zirconium titanium carbide (Zr₂TiC₃) in P3̄m1 by r²SCAN → absorption of a small sphere in water (400 to 700 nm) 14 μm²/μm³, absorption of a small sphere in water (700 to 1350 nm) 6.2 μm²/μm³